Calculated properties

According to DFT-r2SCAN, Cl at an interstitial site in amorphous InGaZnO$_{4}$ formed by cooling at 270 K/ps (charge -1, as a chloride ion, with Cl bonded to In at 2.58 Å, In at 2.71 Å) (remark: a learned potential made the glass) has a highest harmonic wavenumber of the defect's atoms, with the host held of 217 cm-1 and a Bader charge of that Cl of -0.68 e.